Relaxed structures from a DFT study of interstitial Pd in GaAlSb2 (P-4m2)

They can include metastable forms and reference structures, such as a clean host or a free molecule. Learned potentials proposed many of the starting structures, and made any amorphous part.

A periodic cell (Al24Ga24PdSb48), relaxed in r2SCAN+rVV10:
97
Lattice="8.6766 0 -12.2576 4.3383 13.0149 -6.1288 8.6766 4.3383 12.2576" pbc="T T T"
Sb 10.849 8.676 -13.786
Sb 10.844 13.009 -13.789
Sb 15.175 13.006 -13.795
Ga 13.014 8.677 -12.259
Ga 13.012 13.011 -12.265
Sb 8.675 6.48 -10.761
Sb 17.338 15.166 -10.759
Sb 8.67 2.159 -10.724
Sb 13.013 6.512 -10.733
Sb 8.679 10.827 -10.748
Sb 13.008 10.847 -10.739
Al 6.502 2.17 -9.185
Al 10.839 2.17 -9.189
Al 10.834 6.501 -9.205
Al 10.84 10.842 -9.197
Al 15.181 10.846 -9.208
Al 15.183 15.178 -9.199
Sb 6.505 4.339 -7.653
Sb 10.841 4.339 -7.654
Sb 6.51 8.652 -7.663
Sb 10.838 8.67 -7.664
Sb 15.175 8.684 -7.662
Sb 6.597 12.95 -7.653
Sb 10.856 13.013 -7.657
Sb 15.187 13.009 -7.661
Ga 8.674 4.336 -6.131
Ga 13.014 4.328 -6.142
Ga 8.676 8.673 -6.136
Ga 13.005 8.669 -6.141
Ga 4.332 12.984 -6.107
Ga 8.724 13.027 -6.085
Ga 13.023 13.007 -6.136
Ga 17.354 13.023 -6.139
Sb 4.34 2.155 -4.624
Sb 8.676 2.165 -4.611
Sb 4.335 6.501 -4.616
Sb 8.673 6.507 -4.611
Sb 13 6.497 -4.626
Sb 4.335 10.818 -4.615
Sb 8.682 10.835 -4.6
Sb 13.011 10.837 -4.616
Sb 17.349 10.875 -4.588
Sb 13.012 15.175 -4.614
Sb 17.344 15.184 -4.608
Al 2.19 2.16 -3.078
Al 6.503 2.163 -3.073
Al 2.176 6.509 -3.064
Al 6.503 6.502 -3.072
Al 10.842 6.503 -3.07
Al 15.152 6.492 -3.087
Al 6.506 10.837 -3.073
Al 10.851 10.838 -3.063
Al 15.168 10.852 -3.063
Al 10.847 15.177 -3.069
Al 15.179 15.169 -3.071
Al 19.516 15.182 -3.071
Sb 2.181 4.337 -1.531
Sb 6.5 4.333 -1.533
Sb 10.829 4.333 -1.53
Sb 15.082 4.27 -1.529
Sb 6.501 8.669 -1.53
Sb 10.842 8.669 -1.527
Sb 15.154 8.671 -1.545
Sb 10.847 13.009 -1.526
Sb 15.173 13.014 -1.517
Ga 4.34 4.348 -0.002
Ga 8.663 4.329 -0.007
Ga 12.959 4.363 0.042
Ga 17.338 8.642 -0.036
Ga 8.671 8.666 -0.009
Ga 13.006 8.688 -0.004
Ga 8.668 13.001 -0.02
Ga 13.01 13.027 0.01
Ga 17.355 12.999 -0.009
Ga 17.35 17.336 -0.009
Sb 4.334 2.186 1.532
Sb 8.668 6.499 1.516
Sb 13.004 6.534 1.541
Sb 8.671 10.836 1.507
Sb 13.009 10.851 1.52
Sb 13.01 15.202 1.53
Al 15.188 10.831 3.047
Al 10.824 15.15 3.041
Al 15.191 15.152 3.05
Al 6.506 6.508 3.064
Al 10.828 6.508 3.068
Al 10.838 10.832 3.05
Sb 6.505 4.33 4.59
Sb 10.851 4.325 4.585
Sb 10.837 8.678 4.604
Sb 10.838 12.992 4.592
Ga 8.68 4.326 6.099
Ga 8.665 8.746 6.118
Ga 13.011 8.669 6.123
Ga 13.012 12.998 6.105
Sb 8.673 6.521 7.557
Pd 8.669 5.745 10.177

A periodic cell (Al12Ga12PdSb24, charge +2), relaxed in r2SCAN+rVV10 with forces of up to 0.11 eV/Å left:
49
Lattice="-4.3383 -8.6766 -6.1288 4.3383 -8.6766 6.1288 -8.6766 4.3383 6.1288" pbc="T T T"
Al -6.479 -6.493 -3.091
Sb -6.502 -4.321 -1.55
Sb -2.127 -12.988 -1.507
Sb -6.476 -8.656 -1.536
Sb -2.173 -8.669 -1.548
Sb -2.203 -4.307 -1.531
Ga -8.669 -4.328 -0.059
Ga -4.298 -12.999 -0.019
Ga -8.611 -8.66 -0.004
Ga -4.321 -8.681 -0.029
Ga -4.362 -4.298 -0.018
Sb 0.039 -15.176 1.529
Sb -4.338 -10.835 1.514
Sb 0.011 -10.829 1.547
Sb -8.697 -6.475 1.491
Sb -4.347 -6.494 1.475
Sb -8.672 -2.158 1.477
Sb -0.002 -2.166 1.55
Sb 0.003 -6.501 1.646
Sb -4.36 -2.157 1.563
Al -6.508 -10.834 3.036
Al -2.178 -10.821 3.044
Al -6.527 -6.53 2.964
Al -6.544 -2.143 3.038
Al -10.834 -6.509 3.05
Al -2.239 -6.484 3.064
Al -2.177 -2.162 3.067
Al -10.802 -2.144 3.054
Sb -6.512 -13.015 4.59
Sb -6.5 -8.655 4.591
Sb -2.147 -8.666 4.597
Sb 2.179 -8.673 4.637
Sb -6.414 -4.436 4.619
Sb -2.131 -4.322 4.617
Sb -6.436 0.123 4.627
Pd -7.661 -2.165 5.28
Ga -8.657 -13.012 6.116
Ga -8.641 -8.659 6.122
Ga -4.323 -8.66 6.076
Ga 0.003 -8.668 6.13
Ga -8.685 -4.381 6.081
Ga -4.272 -4.34 6.146
Ga -8.704 0.055 6.084
Sb -4.354 -6.525 7.637
Sb 0.029 -6.489 7.636
Sb -4.339 -2.154 7.646
Al -2.17 -6.46 9.095
Al -6.494 -6.47 9.192
Al -6.462 -2.155 9.228

A periodic cell (Al12Ga12PdSb24, charge +2), relaxed in r2SCAN+rVV10 with forces of up to 0.14 eV/Å left:
49
Lattice="-4.3383 -8.6766 -6.1288 4.3383 -8.6766 6.1288 -8.6766 4.3383 6.1288" pbc="T T T"
Al -2.18 -10.84 -3.076
Al -2.182 -6.501 -3.054
Al -6.498 -6.475 -3.022
Sb -2.229 -12.999 -1.521
Sb -6.508 -8.669 -1.487
Sb -2.211 -8.682 -1.507
Sb -6.523 -4.306 -1.452
Sb -2.224 -4.349 -1.495
Ga -8.67 -8.676 0.029
Ga -4.359 -8.664 0.035
Ga -0.064 -8.683 -0.002
Ga -8.706 -4.329 0.028
Ga -4.361 -4.317 0.054
Sb -0.016 -15.181 1.549
Sb 0.05 -11.012 1.542
Sb -4.347 -10.854 1.535
Sb -8.684 -6.504 1.545
Sb 0.044 -6.354 1.54
Sb -0.025 -2.166 1.55
Sb -4.353 -6.493 1.566
Sb -8.688 -2.175 1.565
Sb -4.345 -2.185 1.61
Pd -0.984 -8.688 2.443
Al -2.181 -10.878 3.041
Al -6.497 -10.876 3.063
Al 2.185 -10.867 3.095
Al -6.528 -6.482 3.078
Al -2.159 -6.484 3.065
Al -6.53 -2.171 3.106
Al -2.167 -2.189 3.11
Sb -6.534 -13.011 4.647
Sb -6.529 -8.686 4.575
Sb 2.117 -8.675 4.62
Sb -6.487 0.01 4.622
Sb -2.194 -4.366 4.674
Sb -6.548 -4.341 4.679
Sb -2.192 -8.677 4.794
Ga -8.718 -8.762 6.023
Ga -8.697 0.089 6.032
Ga 4.291 -8.671 6.125
Ga -4.451 -8.668 6.183
Ga 0.021 -8.677 6.225
Ga -0.023 -4.355 6.159
Ga -4.367 -4.334 6.166
Sb -4.327 -6.495 7.701
Sb 0.02 -6.487 7.712
Sb -4.332 -2.165 7.685
Al -2.151 -6.495 9.219
Al -6.491 -2.154 9.211

A periodic cell (Al24Ga24PdSb48), relaxed in r2SCAN+rVV10 with forces of up to 0.13 eV/Å left:
97
Lattice="8.6766 0 -12.2576 4.3383 13.0149 -6.1288 8.6766 4.3383 12.2576" pbc="T T T"
Al 10.846 10.841 -15.322
Sb 10.838 8.667 -13.791
Sb 10.838 13.019 -13.784
Sb 15.175 13.013 -13.774
Ga 13.014 8.663 -12.289
Ga 13.003 13.102 -12.26
Sb 8.66 6.489 -10.759
Sb 13.011 10.864 -10.833
Sb 8.669 2.166 -10.749
Sb 13.01 6.531 -10.717
Sb 8.668 10.839 -10.749
Sb 17.352 15.178 -10.743
Al 10.838 2.143 -9.21
Al 10.819 6.473 -9.211
Al 10.816 10.821 -9.207
Al 15.207 10.825 -9.203
Al 15.196 15.175 -9.191
Pd 13.01 9.948 -8.27
Sb 6.512 4.333 -7.66
Sb 10.841 4.307 -7.67
Sb 6.487 8.674 -7.651
Sb 10.825 13.006 -7.668
Sb 15.189 13.004 -7.659
Sb 10.716 8.602 -7.639
Sb 15.302 8.6 -7.642
Sb 6.507 13.004 -7.649
Ga 13.012 4.315 -6.157
Ga 13.002 12.984 -6.157
Ga 4.347 4.33 -6.139
Ga 8.682 4.352 -6.143
Ga 13.013 8.646 -6.103
Ga 8.601 8.719 -6.058
Ga 8.674 13.033 -6.135
Ga 17.346 13.029 -6.133
Sb 4.333 2.166 -4.614
Sb 8.672 2.217 -4.578
Sb 4.336 6.501 -4.612
Sb 8.671 6.513 -4.602
Sb 13.015 6.482 -4.626
Sb 4.331 10.842 -4.612
Sb 13.01 10.84 -4.596
Sb 8.67 10.897 -4.573
Sb 17.35 10.882 -4.585
Sb 13.015 15.169 -4.63
Sb 17.352 15.195 -4.601
Al 2.179 2.155 -3.057
Al 6.488 2.166 -3.06
Al 2.173 6.5 -3.066
Al 6.504 6.481 -3.071
Al 10.847 6.504 -3.075
Al 15.182 6.494 -3.078
Al 6.489 10.842 -3.057
Al 10.85 10.836 -3.054
Al 15.174 10.842 -3.06
Al 10.853 15.16 -3.08
Al 15.173 15.173 -3.077
Sb 2.168 4.334 -1.524
Sb 6.495 4.332 -1.514
Sb 10.857 4.334 -1.535
Sb 15.177 4.331 -1.528
Sb 6.509 8.655 -1.545
Sb 10.841 8.666 -1.525
Sb 15.171 8.664 -1.54
Sb 10.847 13.008 -1.523
Sb 15.177 13.013 -1.523
Ga 8.684 4.322 -0.02
Ga 13.014 4.34 0
Ga 4.331 4.355 0.013
Ga 8.669 8.658 -0.01
Ga 13.012 8.675 -0.006
Ga 17.338 8.661 -0.025
Ga 8.678 13.004 -0.007
Ga 13.012 13.014 0
Ga 17.347 13.003 -0.01
Ga 17.342 17.343 -0.009
Sb 4.336 2.182 1.526
Sb 8.682 6.488 1.504
Sb 13.008 6.516 1.523
Sb 8.676 10.835 1.506
Sb 13.012 10.848 1.523
Sb 13.012 15.189 1.523
Al 6.524 6.467 3.05
Al 10.838 6.5 3.06
Al 15.18 6.502 3.052
Al 10.837 10.834 3.057
Al 15.183 10.839 3.059
Al 10.842 15.175 3.058
Al 15.184 15.176 3.059
Sb 6.512 4.307 4.596
Sb 10.838 4.331 4.594
Sb 10.853 8.671 4.606
Sb 10.831 13.007 4.599
Ga 8.678 4.336 6.123
Ga 12.995 13.004 6.122
Ga 13.01 17.344 6.12
Ga 8.738 8.703 6.197
Sb 8.688 6.504 7.664

A periodic cell (Al12Ga12PdSb24), relaxed in r2SCAN+rVV10 with forces of up to 0.20 eV/Å left:
49
Lattice="-4.3383 -8.6766 -6.1288 4.3383 -8.6766 6.1288 -8.6766 4.3383 6.1288" pbc="T T T"
Al -6.496 -6.53 -3.067
Sb -2.126 -12.998 -1.555
Sb -6.314 -8.726 -1.474
Sb -2.11 -8.665 -1.54
Sb -6.482 -4.35 -1.535
Sb -2.179 -4.322 -1.541
Ga -4.301 -12.855 -0.063
Ga -8.678 -4.353 -0.044
Ga -4.332 -4.249 0.005
Ga -4.186 -8.584 0.096
Ga -0.08 -4.308 0.069
Sb 0.006 -15.179 1.512
Sb -4.295 -10.782 1.55
Sb 0.037 -10.839 1.502
Sb -8.657 -6.515 1.486
Sb 0.02 -6.512 1.521
Sb -8.681 -2.196 1.485
Sb -4.317 -2.074 1.531
Sb 0.025 -2.132 1.522
Sb -4.3 -6.409 1.552
Al -6.503 -10.856 3.042
Al -10.807 -6.495 3.045
Al -6.502 -6.528 3.048
Al -6.522 -2.196 3.035
Al -2.117 -10.868 3.063
Al -2.131 -6.514 3.08
Al -10.835 -2.159 3.053
Al -2.134 -2.155 3.067
Pd -4.295 0.902 3.686
Sb -6.503 -13.04 4.554
Sb -6.499 -8.695 4.579
Sb -2.16 -8.698 4.576
Sb 2.21 -8.675 4.558
Sb -6.472 -4.362 4.572
Sb -2.144 -4.333 4.582
Sb -6.645 -0.074 4.608
Ga -8.65 -12.992 6.104
Ga -8.652 -8.675 6.128
Ga -4.33 -8.701 6.101
Ga 0.029 -8.625 6.064
Ga -4.314 -4.359 6.112
Ga -8.623 -4.33 6.111
Ga -4.323 -0.005 6.091
Sb 0.027 -6.415 7.496
Sb -4.302 -6.535 7.614
Sb -4.316 -2.173 7.603
Al -6.463 -6.507 9.162
Al -2.136 -6.547 9.161
Al -6.472 -2.158 9.167

A periodic cell (Al12Ga12PdSb24, charge +1, atomic moments summing to 0.6 μB), relaxed in r2SCAN+rVV10 with forces of up to 0.17 eV/Å left:
49
Lattice="-4.3383 -8.6766 -6.1288 4.3383 -8.6766 6.1288 -8.6766 4.3383 6.1288" pbc="T T T"
Al -6.549 -6.549 -3.157
Al -2.251 -6.49 -3.08
Sb -2.186 -13.001 -1.574
Sb -6.512 -8.678 -1.558
Sb -2.177 -8.667 -1.557
Sb -6.444 -4.44 -1.539
Sb -2.155 -4.327 -1.537
Ga -0.042 -12.996 -0.037
Ga -8.66 -8.673 -0.024
Ga -4.341 -8.686 -0.048
Ga -8.712 -4.381 -0.041
Ga -4.303 -4.34 -0.004
Sb -0.034 -15.18 1.466
Sb -4.33 -10.856 1.473
Sb 0.003 -10.831 1.501
Sb -8.674 -6.505 1.517
Sb -4.364 -6.527 1.483
Sb 0.011 -6.497 1.491
Sb -4.353 -2.163 1.494
Sb -0.018 -2.16 1.491
Sb -8.695 -2.166 1.603
Al -2.161 -10.863 3.008
Al -10.864 -6.487 3.026
Al -6.507 -6.476 3.046
Al -2.19 -6.483 2.969
Al -2.185 -2.173 3.028
Al -6.464 -10.834 3.058
Al -6.489 -2.161 3.068
Sb -6.533 -13.024 4.566
Sb -6.559 -8.65 4.572
Sb 2.17 -8.662 4.567
Sb -2.116 -8.596 4.577
Sb -2.196 -4.35 4.563
Sb -6.503 -4.33 4.604
Sb -6.49 0.01 4.597
Pd -3.482 -10.837 5.144
Ga 0.028 -8.673 6.103
Ga -4.387 -8.635 6.079
Ga -8.688 -4.32 6.095
Ga -4.336 -4.339 6.112
Ga -0.019 -4.331 6.056
Ga -8.661 0.009 6.1
Sb -4.338 -6.515 7.645
Sb -0.03 -6.487 7.594
Sb -4.307 -2.166 7.642
Al -6.511 -6.506 9.176
Al -2.166 -6.522 9.164
Al -6.494 -2.159 9.151
Ga -4.354 -4.342 12.214

A periodic cell (Al12Ga12PdSb24, charge +2), relaxed in HSE06 with forces of up to 0.11 eV/Å left:
49
Lattice="-4.3383 -8.6766 -6.1288 4.3383 -8.6766 6.1288 -8.6766 4.3383 6.1288" pbc="T T T"
Al -6.534 -6.484 -3.092
Sb -6.511 -8.683 -1.595
Sb -2.172 -13.002 -1.496
Sb -2.185 -4.353 -1.486
Sb -6.532 -4.342 -1.494
Sb -2.165 -8.678 -1.41
Ga -8.72 -4.331 -0.053
Ga -0.004 -13 0.002
Ga -4.419 -8.673 -0.004
Ga -4.356 -4.339 0.012
Sb -0.024 -15.173 1.522
Sb -4.335 -10.857 1.516
Sb -8.615 -6.665 1.535
Sb -4.319 -6.507 1.534
Sb 0.028 -6.493 1.544
Sb -4.326 -2.161 1.521
Sb -0.002 -2.179 1.501
Sb -8.634 -2.017 1.542
Sb 0 -10.867 1.56
Pd -9.763 -4.349 2.281
Al -6.509 -10.838 3.015
Al -10.846 -6.554 3.011
Al -2.145 -6.505 3.044
Al -2.156 -2.194 3.026
Al -10.861 -2.124 3.02
Al -2.182 -10.852 3.058
Al -6.471 -6.524 3.068
Al -6.474 -2.165 3.057
Sb -6.531 -13.014 4.562
Sb -6.543 -8.699 4.582
Sb -2.14 -8.675 4.571
Sb 2.181 -8.678 4.596
Sb -6.526 -4.34 4.591
Sb -2.181 -4.342 4.589
Sb -6.546 0.017 4.564
Ga -4.345 -8.619 5.993
Ga -4.359 -0.061 5.988
Ga 0.014 -8.679 6.106
Ga -4.353 -4.343 6.089
Ga -0.02 -4.335 6.106
Ga -8.677 -0.015 6.118
Ga -8.641 -4.341 6.173
Sb -4.356 -6.519 7.64
Sb -0.008 -6.506 7.631
Sb -4.344 -2.164 7.632
Al -2.175 -6.507 9.137
Al -6.502 -6.529 9.19
Al -6.485 -2.15 9.187
Ga -4.335 -4.331 12.242

A periodic cell (Al12Ga12PdSb24, charge +1, net moment 1 μB), relaxed in HSE06:
49
Lattice="-4.3383 -8.6766 -6.1288 4.3383 -8.6766 6.1288 -8.6766 4.3383 6.1288" pbc="T T T"
Pd -5.496 -8.686 -3.863
Al -6.503 -6.478 -3.082
Sb -2.2 -4.32 -1.561
Sb -2.194 -13.02 -1.545
Sb -2.187 -8.672 -1.536
Sb -6.506 -4.348 -1.501
Sb -6.515 -8.67 -1.395
Ga -4.334 -13 0.015
Ga -8.675 -4.338 0.012
Ga -4.335 -4.349 0.002
Ga -4.307 -8.671 0.052
Sb 0.059 -15.062 1.52
Sb -0.011 -10.846 1.512
Sb -8.653 -6.501 1.539
Sb 0.004 -6.509 1.514
Sb 0.069 -2.3 1.512
Sb -8.656 -2.162 1.521
Sb -4.324 -2.18 1.517
Sb -4.322 -10.855 1.559
Sb -4.304 -6.49 1.552
Al -6.487 -2.188 3.038
Al -2.152 -2.206 3.041
Al -2.153 -10.855 3.076
Al -6.508 -10.84 3.064
Al -10.814 -6.509 3.07
Al -6.48 -6.499 3.059
Al -2.14 -6.489 3.076
Al -10.81 -2.159 3.06
Sb -6.517 -0.006 4.548
Sb -6.505 -13.01 4.615
Sb -6.483 -8.668 4.582
Sb -2.15 -8.673 4.604
Sb 2.16 -8.674 4.578
Sb -6.511 -4.335 4.597
Sb -2.162 -4.326 4.631
Ga -8.687 -8.619 6.031
Ga -8.702 -0.068 6.024
Ga -4.323 -8.674 6.119
Ga 0.013 -8.671 6.136
Ga -8.688 -4.339 6.106
Ga -4.347 -4.335 6.123
Ga -4.425 0.003 6.148
Sb -4.337 -6.505 7.642
Sb -0.005 -6.493 7.659
Sb -4.336 -2.175 7.656
Al -6.51 -6.496 9.157
Al -2.178 -6.487 9.178
Al -6.505 -2.164 9.172
Ga -4.347 -4.34 12.218

A periodic cell (Al12Ga12PdSb24), relaxed in HSE06 with forces of up to 0.13 eV/Å left:
49
Lattice="-4.3383 -8.6766 -6.1288 4.3383 -8.6766 6.1288 -8.6766 4.3383 6.1288" pbc="T T T"
Al -6.489 -6.516 -3.087
Sb -2.155 -13.018 -1.579
Sb -6.49 -8.674 -1.55
Sb -2.158 -8.661 -1.548
Sb -6.411 -4.377 -1.537
Sb -2.158 -4.326 -1.542
Ga -0.035 -17.321 0.023
Ga -4.326 -8.578 -0.014
Ga -8.689 -4.361 0.001
Ga -4.286 -4.256 0.042
Sb -4.325 -10.809 1.424
Sb 0.013 -15.149 1.511
Sb 0.013 -10.833 1.5
Sb -8.681 -6.527 1.494
Sb 0.012 -6.492 1.503
Sb -4.325 -6.446 1.536
Sb -8.677 -2.18 1.515
Sb 0.004 -2.16 1.513
Sb -4.324 -2.09 1.539
Al -6.532 -10.865 3.019
Al -2.137 -10.842 3.039
Al -10.844 -6.493 3.047
Al -6.515 -6.503 3.039
Al -2.146 -6.501 3.052
Al -10.84 -2.156 3.058
Al -6.507 -2.171 3.051
Al -2.151 -2.165 3.063
Pd -4.339 -11.605 4.037
Sb -6.531 -8.686 4.543
Sb -6.6 -13.083 4.559
Sb -2.147 -8.667 4.575
Sb 2.169 -8.672 4.571
Sb -6.508 -4.343 4.568
Sb -2.164 -4.34 4.571
Sb -6.502 -0.006 4.568
Ga -8.677 -8.652 6.098
Ga -4.349 -8.719 6.068
Ga 0.007 -8.615 6.118
Ga -4.337 -4.368 6.096
Ga -8.666 -4.322 6.111
Ga 0.017 -4.321 6.08
Ga -8.663 0.016 6.109
Ga -4.334 -0.014 6.086
Sb -4.349 -6.547 7.604
Sb 0.017 -6.454 7.645
Sb -4.337 -2.19 7.601
Al -2.181 -6.54 9.135
Al -6.496 -6.506 9.172
Al -6.49 -2.175 9.158

A periodic cell (Al12Ga12PdSb24, charge +4), relaxed in HSE06:
49
Lattice="-4.3383 -8.6766 -6.1288 4.3383 -8.6766 6.1288 -8.6766 4.3383 6.1288" pbc="T T T"
Pd -3.416 -8.668 -3.701
Al -6.566 -6.496 -3.025
Sb -2.173 -12.992 -1.505
Sb -6.473 -8.695 -1.532
Sb -6.494 -4.319 -1.491
Sb -2.185 -4.348 -1.519
Sb -2.158 -8.709 -1.362
Ga -4.337 -12.982 0.011
Ga -8.632 -8.713 -0.006
Ga -4.342 -4.38 0.007
Ga -8.656 -4.347 0.028
Ga -4.369 -8.699 0.056
Sb -0.091 -15.034 1.549
Sb -8.628 -6.533 1.52
Sb -4.317 -6.52 1.55
Sb -0.085 -2.307 1.482
Sb -8.626 -2.162 1.539
Sb -4.328 -2.18 1.512
Sb -4.328 -10.866 1.584
Sb 0.022 -10.833 1.605
Sb 0.022 -6.528 1.567
Al -10.811 -6.519 2.986
Al -10.792 -2.203 3.031
Al -6.473 -2.186 3.047
Al -6.504 -10.844 3.082
Al -2.169 -10.822 3.101
Al -6.48 -6.528 3.062
Al -2.162 -6.512 3.075
Al -2.208 -2.204 3.068
Sb -6.465 -13.008 4.639
Sb -6.431 -8.684 4.617
Sb -2.14 -8.662 4.641
Sb -2.145 -4.358 4.619
Sb -6.436 -4.35 4.575
Sb -6.421 0.001 4.572
Sb 2.177 -8.641 4.676
Ga -8.621 -8.524 6.033
Ga -8.604 -0.168 5.987
Ga -8.623 -13.028 6.099
Ga -8.524 -4.353 6.139
Ga -4.308 -4.34 6.138
Ga 0.006 -8.659 6.166
Ga -4.303 -8.646 6.163
Sb -4.316 -6.492 7.688
Sb -0.013 -6.481 7.674
Sb -4.308 -2.185 7.666
Al -6.466 -6.479 9.221
Al -2.167 -6.484 9.204
Al -6.462 -2.145 9.189

A periodic cell (Al12Ga12PdSb24, charge -2), relaxed in HSE06 with forces of up to 0.10 eV/Å left:
49
Lattice="-4.3383 -8.6766 -6.1288 4.3383 -8.6766 6.1288 -8.6766 4.3383 6.1288" pbc="T T T"
Pd -3.048 -8.657 -3.993
Al -6.506 -6.35 -2.981
Sb -2.181 -12.985 -1.559
Sb -6.393 -8.654 -1.601
Sb -2.208 -4.367 -1.54
Sb -2.16 -8.678 -1.407
Sb -6.784 -4.315 -1.325
Ga -8.564 -8.715 -0.07
Ga -4.447 -4.332 -0.101
Ga -4.322 -13.038 0.014
Ga -4.309 -8.686 0.085
Ga -9.678 -4.342 0.764
Sb -0.105 -15.079 1.498
Sb 0.008 -10.864 1.514
Sb -8.577 -6.633 1.512
Sb -4.314 -6.454 1.515
Sb 0.049 -6.488 1.508
Sb -0.056 -2.306 1.496
Sb -4.321 -2.204 1.5
Sb -8.613 -2.034 1.519
Sb -4.293 -10.883 1.553
Al -6.483 -10.864 3.015
Al -10.788 -6.478 3.002
Al -2.131 -6.491 3.033
Al -10.822 -2.171 3.009
Al -6.473 -2.139 3.045
Al -2.124 -10.981 3.126
Al 2.165 -10.88 3.063
Al -6.455 -6.518 3.065
Al -2.166 -2.192 3.054
Sb -6.496 -13.022 4.494
Sb -2.098 -8.69 4.519
Sb -6.451 -8.699 4.569
Sb 2.17 -8.694 4.574
Sb -2.166 -4.35 4.611
Sb -6.48 -4.328 4.572
Sb -6.444 0.023 4.572
Ga -8.658 -0.049 6.027
Ga 0.023 -8.69 6.125
Ga -8.649 -8.641 6.05
Ga -4.25 -8.636 6.067
Ga -4.334 -4.352 6.138
Ga -8.612 -4.344 6.155
Sb -4.349 -6.516 7.631
Sb -4.322 -2.173 7.618
Sb 0.036 -6.528 7.658
Al -2.156 -6.504 9.13
Al -6.474 -2.157 9.2
Ga -4.308 -4.35 12.204

A periodic cell (Al12Ga12PdSb24, charge -1, net moment 1 μB), relaxed in HSE06:
49
Lattice="-4.3383 -8.6766 -6.1288 4.3383 -8.6766 6.1288 -8.6766 4.3383 6.1288" pbc="T T T"
Al -2.169 -10.842 -3.058
Al -6.505 -6.515 -3.047
Sb -2.17 -13.022 -1.551
Sb -2.17 -4.33 -1.574
Sb -2.197 -8.671 -1.545
Sb -6.493 -4.342 -1.528
Sb -6.515 -8.672 -1.414
Ga -4.329 -13.002 0.007
Ga -0.028 -8.676 -0.012
Ga -8.658 -4.335 0.005
Ga -4.313 -4.344 -0.007
Ga -8.71 -8.676 0.064
Ga -4.315 -8.665 0.057
Sb 0.04 -15.093 1.5
Sb -4.315 -10.849 1.546
Sb -0.02 -10.83 1.504
Sb -8.675 -6.482 1.548
Sb -4.302 -6.482 1.546
Sb -0.008 -6.526 1.507
Sb 0.051 -2.251 1.494
Sb -8.665 -2.172 1.522
Sb -4.326 -2.208 1.541
Pd -1.458 0 2.028
Al -10.836 -2.169 3.047
Al -6.501 -10.838 3.052
Al -2.154 -10.834 3.091
Al -6.483 -6.492 3.052
Al -2.142 -6.515 3.09
Al 2.151 -6.527 3.054
Al -6.498 -2.182 3.056
Al -2.152 -2.158 3.086
Sb -6.478 -13.007 4.584
Sb -6.456 -8.664 4.565
Sb -2.096 -8.675 4.623
Sb 2.186 -8.682 4.584
Sb -6.519 -4.338 4.601
Sb -2.162 -4.333 4.599
Sb -6.486 -0.009 4.572
Ga -8.637 -13.009 6.101
Ga -4.287 -8.674 6.127
Ga -8.648 -8.628 6.07
Ga -4.339 -4.34 6.123
Ga -8.674 -0.047 6.072
Ga 0.084 -8.678 6.211
Sb -4.345 -6.5 7.648
Sb -0.007 -6.476 7.674
Sb -4.355 -2.196 7.669
Al -6.523 -6.491 9.16
Al -2.18 -6.504 9.19

A periodic cell (Al12Ga12PdSb24, charge +3, net moment 1 μB), relaxed in HSE06:
49
Lattice="-4.3383 -8.6766 -6.1288 4.3383 -8.6766 6.1288 -8.6766 4.3383 6.1288" pbc="T T T"
Pd -3.247 -8.653 -3.844
Al -6.574 -6.468 -3.05
Sb -6.494 -8.664 -1.55
Sb -2.189 -12.985 -1.526
Sb -6.527 -4.302 -1.511
Sb -2.202 -4.32 -1.518
Sb -2.176 -8.665 -1.405
Ga -4.355 -12.976 -0.015
Ga -8.651 -8.679 -0.029
Ga -4.382 -8.666 0.023
Ga -8.693 -4.32 0.006
Ga -4.369 -4.339 -0.01
Sb -0.097 -15.033 1.528
Sb -4.34 -10.843 1.542
Sb -8.649 -6.51 1.506
Sb -4.332 -6.488 1.53
Sb 0.01 -6.497 1.533
Sb -0.093 -2.275 1.493
Sb -4.349 -2.153 1.505
Sb -8.659 -2.137 1.518
Sb 0.002 -10.827 1.555
Al -6.515 -10.83 3.041
Al -10.829 -6.519 2.986
Al -6.496 -6.502 3.039
Al -2.167 -6.491 3.046
Al -6.5 -2.154 3.029
Al -10.829 -2.127 3.015
Al -2.179 -10.819 3.064
Al -2.222 -2.172 3.06
Sb -6.495 -12.999 4.592
Sb -6.458 -8.667 4.577
Sb -2.155 -8.651 4.596
Sb 2.154 -8.643 4.626
Sb -6.463 -4.323 4.559
Sb -2.169 -4.337 4.597
Sb -6.453 0.024 4.556
Ga -8.637 -8.554 6.014
Ga -8.628 -0.091 5.994
Ga -4.315 -8.643 6.114
Ga -0.011 -8.647 6.129
Ga -8.567 -4.332 6.108
Ga -4.33 -4.328 6.114
Sb -4.34 -6.489 7.649
Sb -0.022 -6.474 7.644
Sb -4.328 -2.162 7.636
Al -6.489 -6.483 9.178
Al -2.183 -6.474 9.161
Al -6.481 -2.135 9.16
Ga -4.321 -4.318 12.19

A periodic cell (Al12Ga12PdSb24, charge +2, net moment 2 μB), relaxed in HSE06:
49
Lattice="-4.3383 -8.6766 -6.1288 4.3383 -8.6766 6.1288 -8.6766 4.3383 6.1288" pbc="T T T"
Al -2.188 -10.856 -3.088
Al -6.543 -6.489 -3.089
Al -2.201 -6.503 -3.082
Sb -6.54 -8.674 -1.583
Sb -2.15 -13.004 -1.532
Sb -2.156 -4.35 -1.523
Sb -6.5 -4.335 -1.519
Sb -2.175 -8.678 -1.398
Ga -8.707 -4.34 -0.076
Ga -0.006 -12.994 0.004
Ga -4.453 -8.683 0.009
Ga -0.001 -4.358 0.003
Ga -4.333 -4.347 -0.002
Sb -0.024 -15.172 1.521
Sb -4.333 -10.864 1.507
Sb -8.582 -6.617 1.485
Sb -4.304 -6.511 1.519
Sb 0.029 -6.503 1.544
Sb -4.316 -2.168 1.507
Sb -0.005 -2.168 1.507
Sb -8.598 -2.065 1.493
Sb 0.002 -10.86 1.558
Pd -9.776 -4.345 2.272
Al -6.509 -10.846 3.021
Al -2.165 -2.193 3.039
Al -2.186 -10.835 3.06
Al 2.173 -10.846 3.069
Al -6.461 -6.515 3.065
Al -2.144 -6.514 3.056
Al -6.465 -2.177 3.059
Sb -6.536 -13.012 4.563
Sb -6.541 -8.696 4.574
Sb -2.159 -8.678 4.594
Sb 2.169 -8.674 4.602
Sb -6.517 -4.344 4.59
Sb -2.177 -4.345 4.58
Sb -6.552 0.014 4.559
Ga -4.372 -8.59 6.034
Ga -4.393 -0.088 6.03
Ga 0.003 -8.673 6.119
Ga 4.33 -8.668 6.124
Ga -4.343 -4.345 6.096
Ga -0.01 -4.333 6.089
Ga -8.64 -4.344 6.175
Sb -4.356 -6.498 7.647
Sb -0.009 -6.495 7.623
Sb -4.342 -2.187 7.636
Al -2.176 -6.498 9.146
Al -6.485 -2.166 9.191
